DFT results

HfZrC2 (R-3m), (10-10) surface, 3.8 Å film by PBE => electron affinity (EA) 3.27 eV
trigonal Al2GaP3 (P3m1, trigonal), (11-20) facet, 5.8 Å film by PBE => electron affinity (EA) 5.14 eV
WSeTe (Imm2), sheet, 1 layer by LDA => electron affinity (EA) 3.92 eV
trigonal ordered In0.5Ga0.5S (P3m1, trigonal), two-dimensional (2D) nanosheet, 2 layers by r2SCAN+D3(BJ) => electron affinity (EA) 4.55 eV
3R-molybdenum disulfide (R3m, rhombohedral), two-dimensional (2D) nanosheet, 3 layers by PBE+D3(BJ) (remark: doubtful) => electron affinity (EA) 4.16 eV; vs experimental value: MoS2 (P63/mmc): electron affinity 4 eV
orthorhombic MoS3TeW (Pmn21, orthorhombic), two-dimensional (2D) nanosheet, 2 layers by PBE+D3(BJ) (remark: doubtful) => electron affinity (EA) 5.17 eV
trigonal AlBN2 (P3m1, trigonal), (11-20) facet, 7.1 Å film by PBE => electron affinity (EA) 2.48 eV
monoclinic ordered Mg0.8Zn0.2O (C2/m, monoclinic), (100) facet, 12.9 Å film by r2SCAN => electron affinity (EA) 3.85 eV